Calculated properties

Formula  Space group  Case  Method  Remark  Result
amorphous Zn2SiO4  -  reaction Zn-O + H2O → Zn-OH + H-O of one molecule with one Zn-O bond, at one 1.9 Å bond picked as typical, with the attacked Zn bonded to 4 O, and the leaving O to 1 Si and 2 Zn at angles of 113° and 119° to the bond  PBE0-D3(BJ) on r2SCAN+rVV10 geometries  barely checked against measurements; a learned potential made the glass; other bonds change too; probably about 0.2 eV too low, to judge by coupled cluster on molecules; the search is unsure in glasses with a metal; the attacked bond doesn't fully break; includes a lasting rearrangement of the glass; a higher saddle may lie on the way  transition-state energy (relative to the free gas and the empty glass) 1.35 eV
gaseous SiH(SiH3)2  -  name: hydridobis(silyl)silicon  ωB97X-D3(BJ)  -  Hirshfeld charge on the central Si atom 0.07 e; Hirshfeld charge on the lone H on the central Si -0.06 e; Hirshfeld charge on each silyl ligand 0.00 e; Hirshfeld spin population on the central Si atom 0.75; Hirshfeld spin population on the lone H on the central Si 0.03; Hirshfeld spin population on each silyl ligand 0.11
the reaction SiHF2* → SiF2* + H* on Si-terminated PtSi(011) (axes b < a < c)  -  -  harmonic transition-state theory on optB88-vdW//rev-vdW-DF2  the same calculation in rev-vdW-DF2 missed its lab check on barriers  log10 of the forward rate constant in s⁻¹ (200 °C) 7.2; log10 of the forward rate constant in s⁻¹ (300 °C) 8.1; log10 of the forward rate constant in s⁻¹ (400 °C) 8.7; log10 of the backward rate constant in s⁻¹ (300 °C, per site at unit coverages) 5.9
gas-phase dissociative electron attachment e⁻ + Nb(vinyl)Cl4 → NbCl4⁻ + C2H3  -  -  PBE0-D3(BJ)//ωB97X-D3(BJ)  not checked against measurements  thermochemical threshold energy at 0 K -0.58 eV
product complex of the gas-phase silylation Rh(CH2CHCHCH2)Cp + SiH4 → Rh(CH2CHCHCH2)(SiH3) + CpH  -  singlet state  r2SCAN-D4//ωB97X-D3(BJ)  not checked against measurements  enthalpy at 298 K relative to the separated reactants -6.6 kJ/mol
alpha-quartz SiO2  P3221, #154  Cu at the Si position, charge -1, spin 1, about C2 symmetry, nucleus: O with 2 Si at 1.60 to 1.62 Å, 4.33 Å from the atom with the most spin, mean of 2 alike  hybrid DFT (HSE06)  -  isotropic ¹⁷O hyperfine coupling a -3.15 MHz; axial ¹⁷O hyperfine coupling b (A∥ = a + 2b) -0.74 MHz; quadrupole coupling eQVzz/h of ¹⁷O -5.45 MHz; field-gradient asymmetry η 0.17; net spin on the atom (in its Voronoi cell) 0.008 electrons; net s spin on the atom (in its PAW sphere) 0.001 electrons
aqueous Si–N cleavage of the Si(NH2)2F-NH2 cluster model of SiN_x with water as the reactant and H3PO4 as the promoter  -  explicit solvation by 3 further H2O, 1 mol dm⁻³ etchant, by an associative mechanism  ωB97M-V/SMD//B3LYP-D4  this method missed its lab check; ωB97M-V's Si-N barriers are far below those from measured etch rates  gas-phase electronic part of the Gibbs energy barrier at 25 °C 125.8 kJ/mol; continuum solvation part of the Gibbs energy barrier at 25 °C -27.6 kJ/mol; zero-point part of the Gibbs energy barrier at 25 °C -0.2 kJ/mol; thermal enthalpy part of the Gibbs energy barrier at 25 °C -3.1 kJ/mol; entropic (-TΔS) part of the Gibbs energy barrier at 25 °C 4.6 kJ/mol
bare TiN(100)  -  surface Ti atom (bonded to 5 N, and to C of the adsorbate; level with the adsorbate-free surface's top heavy atom) beside intact adsorbed CO, coverage 0.86 per nm²  r2SCAN on r2SCAN+rVV10 geometries  -  Bader charge of Ti (ground state) 1.79 e; Bader charge of Ti (with the core hole, counting its charge) 1.43 e
aluminum substituted on the hafnium site at the 180° domain wall on (010) in ferroelectric Pca2_1 Hf0.5Zr0.5O2  -  with the tetragonal pattern kept and the polar layers in register, cations ordered in planes that alternate along c, at -2% biaxial strain across the polar axis, charge -1, defect at (0, 0, 0) of the non-polar parent's cell, one defect per 53 Å² of wall, wall moving with oxygen staying in its cation tetrahedron  PBEsol on r2SCAN+rVV10 geometries  not checked against measurements  barrier for the same area of wall without the defect 0.130 eV
TiO2:Lu,Ta (rutile, 1 Lu_Ti + 1 Ta_Ti in 8 f.u.)  -  most stable arrangement identified, unstressed, Cm (No. 8), ideal rutile frame with a ≤ b, mechanically clamped monodomain at 0 K  r2SCAN+rVV10 with PBEsol's Born charges and ε∞  this method missed its lab check; a very soft mode makes the permittivity uncertain along one axis; functionals disagree over twofold along one direction; the cell is polar, so this may be a frozen ferroelectric's response; undoped rutile TiO2 comes out much too soft  mean static permittivity 204; static permittivity along a 251; static permittivity along b 251; static permittivity along c 110
isolated neutral S–Ar atom pair  -  head-on impact, CM-frame energies, lowest electronic state obtained  scalar-relativistic r2SCAN  not checked against measurements  distance of closest approach (at 1000 eV) 0.4397 Å; distance of closest approach (at 3000 eV) 0.2779 Å
gaseous CH3C(O)CHCCH2  -  N2 bath gas at 100 Pa, reactant at 10 Pa  unimolecular rate theory on CCSD(T)//PBE0-D3(BJ)  the same calculation in ωB97M-V missed its lab check on main-group rates; faster routes may be missing  log10 of an upper bound on the total one-step unimolecular decomposition rate in s⁻¹ (100 °C) -24.5; log10 of an upper bound on the total one-step unimolecular decomposition rate in s⁻¹ (200 °C) -15.2; log10 of an upper bound on the total one-step unimolecular decomposition rate in s⁻¹ (300 °C) -9.1; log10 of an upper bound on the total one-step unimolecular decomposition rate in s⁻¹ (400 °C) -4.8; temperature at which an upper bound on the total one-step unimolecular decomposition rate reaches 0.01 s⁻¹ 495 °C
InGaZnO4  P2/m  Se on O's site, with its cations ordered, on the O site with 2 Ga + 2 Zn neighbours at a mean 2.03 Å, net spin 1 μB at charge +1 and 0 μB at charge 0, in a metastable form at charge 0  hybrid DFT (HSE06)  one charge is never the lowest (negative U); such energies were too low in their lab check  vertical emission energy if radiative (electron capture at charge +1) 1.00 eV; vertical photoionization energy (electron release from charge 0) 2.49 eV; vertical emission energy if radiative (hole capture at charge 0) 0.53 eV; vertical photoionization energy (hole release from charge +1) 2.02 eV
gadolinium-doped tetragonal HfO2 (space group P42/nmc) with Gd on 6.25% of its cation sites and compensating vacancies on 1.56% of its O sites  -  in-plane cell vectors of the polar phase's (111) plane scaled by 0% biaxial strain, own orientation of lowest energy, one special quasi-random Hf30Gd2O63 cell  DFT (r2SCAN)  the same calculation in r2SCAN+rVV10 missed its lab check; the tetragonal cell is distorted, and is tetragonal only on average  mean static permittivity (at fixed strain) 30.3; static permittivity normal to the film (at fixed strain, with its fourfold axis at about 55° to the film's normal) 28.7; lowest principal static permittivity (at fixed strain) 21.2; middle principal static permittivity (at fixed strain) 30.4; highest principal static permittivity (at fixed strain) 39.3
V_Se–V_Se (adjacent, same plane) in free-standing 1T-ZrSe2 monolayer  -  -  r2SCAN+rVV10  depends on the cell's size; not checked against measurements  formation energy when neutral (from solid Se) 5.84 eV; formation energy when neutral (Zr-rich) 1.36 eV; formation energy when neutral (Se-rich) 5.84 eV
2-atom Rh cluster on chlorinated monoclinic HfO2(-111), with 2.3 terminal Cl and 6.9 bridging Cl per nm²  -  putative ground state, reactive adsorption included  rev-vdW-DF2  the same calculation in r2SCAN+rVV10 missed its lab check; an atom lies within the surface; it reacts with the surface, and a lower structure may well be missing  energy per atom relative to the bulk metal 2.01 eV; binding energy per atom against free atoms (positive if bound) 4.10 eV
fragmentation of a free PCl molecule into P⁺ + Cl⁻ by inelastic electron scattering  -  -  PBE0-D3(BJ)//ωB97X-D3(BJ)  not checked against measurements  thermochemical threshold energy at 0 K 10.47 eV
loss of one H atom from adsorbed CH2C(CH)O to the Ru(0001) surface, leaving CH2C(C)O* and H*  -  -  rev-vdW-DF2  this method missed its lab check  activation barrier from the adsorbed reactant 0.37 eV
In-Ga-Zn oxide (amorphous, 5:1:3 metal atomic ratio)  -  O atom (bonded to 3 In; 3.67 Å from the defect) at an O vacancy holding one H (charge +1; as H on metal; the missing O was bonded to 3 In and 1 Zn; nearest metals In at 2.0 Å, In at 2.2 Å, Zn at 2.2 Å, In at 2.7 Å and In at 3.5 Å)  DFT (r2SCAN)  such values missed their lab check; a learned potential made the glass  quadrupole coupling C_Q of ¹⁷O 6.14 MHz; field-gradient asymmetry η 0.45
Cu-Al compound CuAl2  I4/mcm, #140  P interstitial, competing low-energy geometry with off-lattice host Al, P coordination: 5 Al + 2 Cu, d(P–nearest ideal Al site) = 1.54 Å  DFT (r2SCAN)  rough, from a coarse k-mesh  relaxation volume 22.5 Å³
wurtzite Al0.67Sc0.33N with Y on 16.7% of the cation sites  -  (0001) film at -1% biaxial strain, one quasi-random Al24Sc16Y8N48 cell, single domain  DFT (PBEsol)  not checked against measurements  piezoelectric constant e33 2.84 C/m²; piezoelectric constant e31 -0.84 C/m²; piezoelectric constant e15 -0.30 C/m²; piezoelectric constant e31,f of a clamped film -3.15 C/m²
amorphous In-Zn oxide (In:Zn = 1:3)  -  O atom (bonded to 1 In and 3 Zn; 3.90 Å from the defect) at interstitial H (charge -1; as H on metal; nearest metals Zn at 1.7 Å, In at 1.9 Å, Zn at 2.6 Å, Zn at 2.8 Å and Zn at 3.2 Å)  LAK on r2SCAN geometries  such values missed their lab check; a learned potential made the glass; usually not the lowest form at this charge  quadrupole coupling C_Q of ¹⁷O 1.49 MHz
polar orthorhombic (Pca21) HfO2 with N on 3.12% of the anion sites and F on 3.12% of the anion sites  -  stress-free, Hf32O60N2F2 cell  r2SCAN+rVV10  -  mean Bader charge of Hf 2.72 e; mean Bader charge of N -1.74 e; mean Bader charge of O -1.37 e; mean Bader charge of F -0.82 e
otherwise hydrogen-terminated Si(110) surface  -  reaction AsH3(g) → AsH2* + H* (dissociative adsorption) at two bonded surface atoms (bare Si and bare Si), surface supercell of 1.25 nm²  transition-state theory on HSE06-D3(BJ)//r2SCAN+rVV10  r2SCAN+rVV10 missed its lab check on barriers  log10 of the rate of crossing the barrier in s⁻¹ (from the gas at 1 Torr, per free site, 1000 °C) 4.5; log10 of the rate constant of crossing the barrier in s⁻¹ (from the adsorbed state, 400 °C) 9.7; log10 of the rate constant of crossing the barrier in s⁻¹ (from the adsorbed state, 600 °C) 10.5; log10 of the rate constant of crossing the barrier in s⁻¹ (from the adsorbed state, 800 °C) 11.0; log10 of the rate constant of crossing the barrier in s⁻¹ (from the adsorbed state, 1000 °C) 11.3